Calculated properties

Task: estimate the r2SCAN on HSE06 geometries result for the In$_\text{Hf}$-V$_\text{O}$ complex in m-hafnium(IV) oxide (defect charge -2, S = 1/2, O position (3 × Hf, d$_{avg}$ = 2.08 Å), ~C1 point symmetry).
Answer: total net spin on hafnium atoms 0.61 electrons, total net spin on indium atoms 0.05 electrons and total net spin on oxygen atoms 0.34 electrons